| crystal | space group | case | method | remark | result |
|---|---|---|---|---|---|
| fluorinated monoclinic HfO₂(1̄11) with a surface F density of 18.3 × 10¹⁴ cm⁻² | - | surface F atom (bonded to Hf; 0.5 Å below the adsorbate-free surface's top heavy atom) beside reacted AlMe3 (split into CH3Al (on F) and C2H6 (with no bond to the surface)), adsorbed at a surface density of 0.76 × 10¹⁴ per cm² | r2SCAN on r2SCAN+rVV10 geometries | the surface is metastable, as it has a lower form; other products may be lower | Bader charge of F (ground state) -0.69 e; Bader charge of F (with the core hole, counting its charge) 0.04 e |
| alpha-quartz SiO₂ | - | F_O-Ge_Si pair, charge +1, atom: F with 1 Si at 1.70 Å and 1 Ge at 1.95 Å, part of the defect | r2SCAN | - | Bader charge of F (ground state) -0.83 e |
| pristine (010) facet of Pnma NiSi (smallest lattice constant b) | - | F atom (bonded to W, and to Si of the surface; F-W 2.13 Å, F-surface Si 1.83 Å) of intact adsorbed WF6, adsorbed at a surface density of 0.89 × 10¹⁴ per cm² | r2SCAN on r2SCAN+rVV10 geometries | the thin slab distorts; the surface is metastable, as it has a lower form; partly dissociated, with a bond stretched by over 18%; at best metastable, as a reacted form is lower | Bader charge of F (ground state) -0.82 e; Bader charge of F (with the core hole, counting its charge) -0.10 e; adsorbate's gain of Bader electrons with the core hole (which overstates the charge transfer) 0.49 |
| clean, distorted cubic TaN(100) surface | - | F atom (in C4F6; bonded to C; F-C 1.34 Å; one of 2 alike) of reacted octafluorocyclobutane (split into C4F6 (on Ta) and 2 × F (on Ta)), adsorbed at a surface density of 0.65 × 10¹⁴ per cm² | r2SCAN on r2SCAN+rVV10 geometries | the thin slab distorts; the surface is metastable, as it has a lower form; other products may be lower | Bader charge of F (ground state) -0.66 e; Bader charge of F (with the core hole, counting its charge) -0.01 e; adsorbate's gain of Bader electrons with the core hole (which overstates the charge transfer) 0.74 |
| clean (0001)-oriented α-Al₂O₃ surface | - | F atom (bonded to Mo, and to Al of the surface; one of 2 alike) of intact adsorbed MoF6, adsorbed at a surface density of 0.73 × 10¹⁴ per cm² | r2SCAN on r2SCAN+rVV10 geometries | partly dissociated, with a bond stretched by over 18%; at best metastable, as a reacted form is lower; a bond of the surface opens | Bader charge of F (ground state) -0.78 e; Bader charge of F (with the core hole, counting its charge) -0.02 e; adsorbate's gain of Bader electrons with the core hole (which overstates the charge transfer) 0.20; range of the initial-state F 1s shifts over the like atoms (highest less lowest) 0.08 eV |
| Rh | Fm3̄m, No. 225 | interstitial F (Fᵢ) diffusion, at the top of the highest barrier on the 3D diffusion pathway, 6 Rh neighboring F | r2SCAN | - | Bader charge of F -0.70 e; Bader volume of F 7.0 Å³ |
| fully oxygen-covered TiN(111), with the O adatoms extending the N sublattice and a third of them carrying H | - | F atom (in HF, which has no bond to the surface; bonded to H; donating an H bond to O) of reacted ClF3 (split into Cl (on Ti), 2 × F (on Ti) and HF (with H from the slab, with no bond to the surface)), adsorbed at a surface density of 1.08 × 10¹⁴ per cm² | r2SCAN on r2SCAN+rVV10 geometries | an idealized termination; other products may be lower | Bader charge of F (ground state) -0.83 e; Bader charge of F (with the core hole, counting its charge) -0.06 e; adsorbate's gain of Bader electrons with the core hole (which overstates the charge transfer) 0.30 |
| fluorite CaF₂ | - | Vac_Ca-Hᵢ pair, charge -1, atom: F with 1 H at 1.11 Å, 1 F at 2.26 Å and 3 Ca at 2.48 to 2.53 Å, 1.1 Å from the defect | r2SCAN | - | Bader charge of F (ground state) -0.81 e; change in the Bader charge of F (from the perfect crystal) 0.04 e |
| bare Mo(110) | - | F atom (in F5W; bonded to W) of the adsorbed product of the step WF6 → WF5* + F*, coverage 0.89 per nm² | r2SCAN on r2SCAN+rVV10 geometries | the product may have lower forms | Bader charge of F (ground state) -0.63 e |
| Si(100)-(2×1), with one H on each dimer atom | - | F atom (bonded to Ta; F-Ta 1.84 Å) of intact adsorbed TaF5, coverage 0.85 per nm² | r2SCAN on r2SCAN+rVV10 geometries | - | Bader charge of F (ground state) -0.60 e; Bader charge of F (with the core hole, counting its charge) 0.07 e; adsorbate's gain of Bader electrons with the core hole (which overstates the charge transfer) 0.18 |
| β-Si3N4(0001) with 6.0 NH2 and 6.0 NH per nm² | - | F atom (in F5H5HfN3W; bonded to W) of the adsorbed product of the step Hf-N-H* + WF6 → Hf-N-WF5* + HF (earlier: HfCl4 binds at N-H and loses Cl as HCl, then NH3 replaces the grafted group's Cl with NH2, releasing HCl (three times)), coverage 0.67 per nm² | r2SCAN on r2SCAN+rVV10 geometries | the product may have lower forms | Bader charge of F (ground state) -0.67 e; Bader charge of F (with the core hole, counting its charge) 0.03 e; adsorbate's gain of Bader electrons with the core hole (which overstates the charge transfer) 0.15 |
| 4H-SiC | - | B_Si-Fᵢ pair, 4H polytype, charge 0, on the Si site with 4 C at 1.89 to 1.90 Å, atom: F with 1 C at 1.49 Å and 1 B at 1.52 Å, part of the defect | r2SCAN | - | Bader charge of F (ground state) -0.77 e |
| TiSi | Pnma, No. 62 | interstitial F (Fᵢ) diffusion, top of the minimum-energy path for diffusion along [010], 1 Si and 2 Ti in the coordination shell of F | r2SCAN | - | Bader charge of F -0.98 e; Bader volume of F 9.2 Å³ |
| Ru(0001) (clean surface) | - | F atom (bonded to C) of intact adsorbed CF2, adsorbed at a surface density of 0.99 × 10¹⁴ per cm² | r2SCAN on r2SCAN+rVV10 geometries | - | Bader charge of F (ground state) -0.67 e; Bader charge of F (with the core hole, counting its charge) 0.01 e; adsorbate's gain of Bader electrons with the core hole (which overstates the charge transfer) 0.68 |
| Cu(111) (clean surface) | - | F atom (bonded to 3 Cu of the surface) of reacted FNO (split into F (on Cu) and NO (on Cu)), adsorbed at a surface density of 1.14 × 10¹⁴ per cm² | r2SCAN on r2SCAN+rVV10 geometries | other products may be lower | Bader charge of F (ground state) -0.71 e; Bader charge of F (with the core hole, counting its charge) -0.07 e; adsorbate's gain of Bader electrons with the core hole (which overstates the charge transfer) 0.38 |